[PBEsol] BiMgNa (space group F-43m): softest optical mode frequency at q = 0 (negative if unstable) = 160.5 cm⁻¹
[MACE-MPA-0 (machine-learned potential)] Fe2NiPt5 (space group I4/mmm), -2.4% biaxial strain parallel to (001): softest optical mode frequency at q = 0 (negative if unstable) = 62.23 cm⁻¹
[r²SCAN] CdLaLuSiO6 (space group R3): softest optical mode frequency at q = 0 (negative if unstable) = 112.4 cm⁻¹, one-third of the trace of the high-frequency dielectric tensor = 4.255, long-wavelength refractive index n∞ averaged over polarisation directions = 2.063, signed birefringence (nε − nω) = -0.089
[PBEsol] In2Al4P3As3 (space group P3m1): softest optical mode frequency at q = 0 (negative if unstable) = 37.54 cm⁻¹, one-third of the trace of the high-frequency dielectric tensor = 9.714, long-wavelength refractive index n∞ averaged over polarisation directions = 3.117
[r²SCAN] Al2BaMgPd2 (space group P-3m1): softest optical mode frequency at q = 0 (negative if unstable) = 45.59 cm⁻¹
[r²SCAN] Sc3Co6CdIn2 (space group C2/m): softest optical mode frequency at q = 0 (negative if unstable) = 83.81 cm⁻¹
[PBEsol] Ba3Hf3P4Sb2 (space group P-1): softest optical mode frequency at q = 0 (negative if unstable) = 64.12 cm⁻¹
[CHGNet 0.3.0 (machine-learned potential)] stannic sulfide (SnS2) (space group Fd-3m): softest optical mode frequency at q = 0 (negative if unstable) = 65.02 cm⁻¹
[HISS] Heusler GaRu2Ti: softest optical mode frequency at q = 0 (negative if unstable) = 200.8 cm⁻¹
[r²SCAN] Al3As2P (space group Cmc21): softest optical mode frequency at q = 0 (negative if unstable) = 84.50 cm⁻¹, κl,avg (300 K) = 44.11 W/m-K, average κL at 300 K (isotopically pure) = 44.11 W/m-K
[PBEsol] MgHg4Se4Te (space group I-4m2), +3.6% biaxial strain in the (001) plane: softest optical mode frequency at q = 0 (negative if unstable) = 18.44 cm⁻¹
[SevenNet-0 (machine-learned potential)] AlBiCa2O6 (space group I4/m): softest optical mode frequency at q = 0 (negative if unstable) = -152.4 cm⁻¹